When the reaction Rh(EtCp)(cod)* + O* → Rh(cyclo[C(CHCH3)CHCHCHCH])(cod)* + OH* on Rh(100) (cod: 1,5-cyclooctadiene) is calculated with optB88-vdW//rev-vdW-DF2 (remark: the same calculation in rev-vdW-DF2 missed its lab check; an adsorbed state has a lower form, perhaps behind a barrier), the barrier height from the separately adsorbed reactants is 0.84 eV.
We ran r²SCAN on interstitial O$_2$ in amorphous Ga-Zn-O (Ga:Zn = 1:1) (charge -1, as a superoxide ion, with O bonded to Zn at 2.09 Å, Zn at 2.09 Å, and O bonded to Zn at 2.09 Å) (remark: a learned potential made the glass) and found that its oxygen–oxygen bond length is 1.326 Å, its largest harmonic vibrational wavenumber with only the defect atoms free to move is 1174 cm^-1 and its average partial charge of that oxygen from Bader analysis is -0.41 e.
We ran r²SCAN+rVV10//rev-vdW-DF2 on AlCpCl2 adsorbed on Al/Cu-terminated η2-CuAl(001) (axes b < c < a) (remark: the same calculation in rev-vdW-DF2 missed its lab check) and found that its adsorption energy, with more negative values meaning stronger binding is -2.28 eV and its formation energy relative to Al(s), CH$_4$(g), HCl(g) and H$_2$(g) is 1.94 eV.
When an O atom (bonded to 3 Ga; 2.58 Å from the defect) at interstitial H (charge -1; as H on metal; nearest metals Zn at 1.7 Å, Ga at 1.7 Å, Ga at 2.6 Å, Ga at 2.6 Å and Ga at 3.3 Å) in amorphous GaZnO_x (Ga/Zn = 5/1) is calculated with r²SCAN (remark: such values missed their lab check; a learned potential made the glass; usually not the lowest form at this charge), the C_Q (e²qQ/h) of ¹⁷O is 6.62 MHz and the quadrupole asymmetry parameter η is 0.42.
We ran RPBE on r²SCAN geometries on the point defect $\mathrm{Rh_{V}}$ in V$_2$N (divanadium nitride) in P-31m (chemical-potential range limited by precipitation of the pure elements or by vacancies forming spontaneously, without other compounds as competing phases) (remark: not checked against measurements) and found that its heat of solution of bulk rhodium at the V-rich limit is 2.16 eV and its heat of solution of bulk rhodium at the N-rich limit is 0.89 eV.
We ran r²SCAN+rVV10//rev-vdW-DF2 on the reaction SiCH3* → CH3* + Si* on Si-terminated HfSi(210) (axes b < c < a) (remark: not checked against measurements) and found that its reaction energy E$_{rxn}$, non-interacting separate adsorbates is 0.19 eV.
We ran transition-state theory with Eckart tunneling on r²SCAN-D4//ωB97X-D3(BJ) on the gas-phase protolysis TiFI3 + HF → TiF2I2 + HI (remark: the same calculation in ωB97M-V missed its lab check on rates) and found that its log10 of the high-pressure-limit rate constant (cm³ molecule⁻¹ s⁻¹) at 100 °C is -15.0, its log10 of the high-pressure-limit rate constant (cm³ molecule⁻¹ s⁻¹) at 200 °C is -14.5, its log10 of the high-pressure-limit rate constant (cm³ molecule⁻¹ s⁻¹) at 300 °C is -14.1 and its log10 of the high-pressure-limit rate constant (cm³ molecule⁻¹ s⁻¹) at 400 °C is -13.8.
We ran PBEsol on diffusion of the interstitial Al along the Σ5 (310)[001] symmetric tilt grain boundary in rock-salt TiN (remark: not checked against measurements) and found that its energy of the defect at the boundary minus that of the same defect in bulk TiN is -6.70 eV.
When Al on Ga's site next to Li on Ga's site in β-Ga2O3 in C2/m (charge +1, spin 3/2, on the Ga site with 4 O at a mean 1.84 Å and the Ga site with 6 O at a mean 2.00 Å, about C1 symmetry, nucleus: Ga with 4 O at 1.82 to 1.89 Å, 3.64 Å from the atom with the most spin) is calculated with r²SCAN on HSE06 geometries (remark: the ground state is unsure), the Voronoi spin population of the atom is -0.007 electrons.
We ran HSE06 on the $\mathrm{Y_{Al}}$-$\mathrm{Y_{Al}}$ associate in alpha-aluminium oxide in R-3c (ground-state configuration in each charge state) (remark: the supercell may bias an open shell's anisotropy; a charge isn't stable at this strain; not checked against measurements) and found that its E$_{form}$(ε$_{biax}$ = +2%) − E$_{form}$(ε$_{biax}$ = 0), (001) plane, q = -1, E$_F$ = E$_V$ is -1867 meV.
We ran PBEsol + non-self-consistent spin-orbit coupling on rescaled r²SCAN geometries on a freestanding 3.99 nm thick membrane with (110) surface orientation, made of Nb (niobium metal) in Im-3m (17-layer slab at 300 K, current in the [001] direction) (remark: not checked against measurements; a lower magnetic state may have been missed) and found that its Sharvin conductance per unit width is 89.6 G₀/nm, its area-normalized ballistic conductance is 1.76 ×10¹⁵ S/m², its bulk-normalized ballistic conductance per area is 0.891 and its σ/σ$_{bulk}$ (same constant τ) is 0.815.
When the orthorhombic antipolar polymorph of ZrO$_2$ with Pbca symmetry (epitaxial constraint: polar phase (101), biaxial strain 0%, orientation chosen by lowest energy for this phase) is calculated with r²SCAN+rVV10, the cell volume divided by the number of cation sites is 33.77 Å³ and the half the trace of the in-plane stress tensor (tensile positive) is 1.2 GPa.